First-principles data

SiHI* dissociation to SiH* + I* at the (321) surface of molybdenum by r2SCAN+rVV10//rev-vdW-DF2 (remark: the same calculation in rev-vdW-DF2 missed its lab check; the saddle is mainly another motion than the bond's breaking) => activation barrier from the adsorbed reactant 0.15 eV
CNH2* → NH2* + C* on Ru/Si-terminated RuSi(110) (CsCl structure) by rev-vdW-DF2 (remark: this method missed its lab check; the surface itself rearranges) => activation barrier from the adsorbed reactant 1.41 eV